Calculated properties

crystal  space group  case  method  result
GeTe  Cmcm  -  r2SCAN+rVV10  E$_{exf}$ 24.3 meV Å⁻²; E$_{exfol}$/atom 109 meV atom⁻¹; exfoliation energy from a more stable stacking 29.2 meV Å⁻²
Ru$_2$B$_3$  P6$_3$/mmc  (0001) slab, top layer half a plane of B, then Ru, B and B  r2SCAN meta-GGA  E$_{vac}$ − E$_F$ 5.43 eV